DFT results

Crystal & Symmetry & System & Theory & Remark & γ$_{surf}$ [J m⁻²] & measured \\
\hline
beta-Si3N4 & P63/m & (0001) surface, 7.3 Å film & SCAN & doubtful: it includes the strain energy of another functional's geometry & 3.1 & Si3N4 (phase not stated): mean surface energy = 1.8 J/m² (clean powder surface) \\
scheelite-type CaMoO$_{4}$ & #88 & (001) facet, d$_{slab}$ = 11.3 Å & MACE-MPA-0 (machine-learned potential) & - & 0.5 & - \\
GaAlAs$_{2}$ & #156 & (11$\bar{2}$0) facet, d$_{slab}$ = 10.1 Å & DFT-PBE & - & 0.6 & - \\
rock-salt ScN & Fm-3m & (001) surface, 6.8 Å film & r2SCAN+D3(BJ) & - & 1.7 & - \\
bcc Au & - & (111) facet, d$_{slab}$ = 12.4 Å & DFT (LDA) & doubtful: it includes the strain energy of another functional's geometry & 1.9 & Au (fcc, Fm-3m): mean surface energy = 1.4 J/m² \\
PtAu$_{3}$ & #12 & (010) facet, d$_{slab}$ = 4.3 Å & SevenNet-l3i5 (machine-learned potential) & - & 1.2 & - \\
Hf$_{3}$Si$_{2}$ & #127 & (100) facet, d$_{slab}$ = 7.0 Å & DFT (LDA) & doubtful: it includes the strain energy of another functional's geometry & 2.7 & - \\
pyrite-type PdSe$_{2}$ & - & (001) facet, d$_{slab}$ = 9.4 Å & DFT-PBE & - & 0.2 & - \\
InAl$_{4}$P$_{3}$As$_{2}$ & #8 & (010) facet, d$_{slab}$ = 4.0 Å & DFT-PBE & - & 0.6 & - \\
B2 ScAg & - & (110) facet, d$_{slab}$ = 9.7 Å & PET-OMat-S (machine-learned potential) & - & 1.0 & - \\
CsCl-type LaZn & #221 & (110) facet, d$_{slab}$ = 5.3 Å & DFT-r2SCAN & doubtful: it includes the strain energy of another functional's geometry & 0.9 & - \\
FePdSi$_{2}$ & #4 & (001) facet, d$_{slab}$ = 4.7 Å & DFT (LDA) & doubtful: it includes the strain energy of another functional's geometry & 1.7 & - \\
chalcopyrite CdSnAs2 & I-42d & (110) surface, 6.5 Å film & DFT-PBE & doubtful: it includes the strain energy of another functional's geometry & 0.5 & - \\
MgSiO$_{3}$ & #12 & (100) facet, d$_{slab}$ = 5.2 Å & MACE-MPA-0 (machine-learned potential) & - & 0.8 & - \\
zinc-blende ZnSe & #216 & (110) facet, d$_{slab}$ = 6.1 Å & Stillinger-Weber (force field) & - & 1.0 & surface energy = 0.6 J/m² ((110) face, fracture energy, fracture experiments) \\
4H-Ag & P63/mmc & (0001) surface, 4.7 Å film & DFT (LDA) & doubtful: it includes the strain energy of another functional's geometry & 1.2 & Ag (Fm-3m): mean surface energy = 1.14 J/m² (crystal-vapor) \\
NbNO & #109 & (110) facet, d$_{slab}$ = 4.2 Å & DFT-PBEsol & doubtful: it includes the strain energy of another functional's geometry & 1.6 & - \\
orthorhombic WP & - & (001) facet, d$_{slab}$ = 6.2 Å & DFT-PBEsol & - & 2.5 & - \\
MgLiBi & #216 & (110) facet, d$_{slab}$ = 11.4 Å & PBE+D3(BJ) & doubtful: it includes the strain energy of another functional's geometry & 0.6 & - \\
MoGeSi & #12 & (110) facet, d$_{slab}$ = 6.0 Å & MACE-MPA-0 (machine-learned potential) & - & 1.9 & - \\
Mg$_{3}$Zn$_{2}$O$_{5}$ & #71 & (001) facet, d$_{slab}$ = 22.7 Å & PBE+D2 & doubtful: it includes the strain energy of another functional's geometry & 1.9 & - \\
B4 MgO & - & (10$\bar{1}$0) facet, d$_{slab}$ = 14.3 Å & SevenNet-l3i5 (machine-learned potential) & - & 1.2 & MgO (Fm-3m): mean surface energy = 1 J/m² (298 K, in vacuum) \\
LuNiZnIn & F-43m & (110) surface, 6.9 Å film & DFT-PBEsol & - & 1.2 & - \\
PtCu & #187 & (11$\bar{2}$0) facet, d$_{slab}$ = 5.5 Å & EAM (force field) & - & 2.6 & - \\
Ba$_{2}$BiTaO$_{6}$ & #12 & (010) facet, d$_{slab}$ = 12.1 Å & SevenNet-l3i5 (machine-learned potential) & - & 0.5 & - \\
sphalerite ZnTe & - & (110) facet, d$_{slab}$ = 10.7 Å & Stillinger-Weber (force field) & - & 0.7 & surface energy = 0.56 J/m² ((110) face, fracture energy, fracture experiments) \\
RuNi$_{7}$Si$_{4}$ & #12 & (100) facet, d$_{slab}$ = 5.1 Å & DFT-PBE & doubtful: it includes the strain energy of another functional's geometry & 2.0 & - \\
BaLi$_{2}$GeS$_{4}$ & #121 & (100) facet, d$_{slab}$ = 6.7 Å & DFT-PBE & - & 0.4 & - \\
MoAlB MAB phase & - & (001) facet, d$_{slab}$ = 9.3 Å & DFT-PBE & doubtful: it includes the strain energy of another functional's geometry & 2.7 & - \\
CoCu & #164 & (10$\bar{1}$0) facet, d$_{slab}$ = 8.6 Å & DFT-PBEsol & - & 2.2 & - \\
PtNiSi$_{2}$ & #26 & (010) facet, d$_{slab}$ = 17.3 Å & MACE-MPA-0 (machine-learned potential) & - & 1.8 & - \\
AgCuSn & #139 & (001) facet, d$_{slab}$ = 19.9 Å & PET-OMAD-S (machine-learned potential) & - & 0.7 & - \\